Simulation summary

Formula & Case & Method & Remark & Permeation activation energy E_P (maximum along the most favorable pathway through the glass, measured from the free gas) [eV] & E_a for diffusion (highest transition state on the easiest route through the glass vs. the most stable site) [eV] & ZPE correction to the permeation barrier [eV] \\
\hline
SiO₂ (amorphous, densified) & one CO2 molecule, at one supercell's bottleneck, ringed by 9 Si and 9 O atoms and centred 1.95 Å from the nearest atom of the empty host, with a closest C–O contact of 2.35 Å & r2SCAN+rVV10 & not checked against measurements; the glass is a bond-switching model & 1.27 & 1.60 & 0.05 \\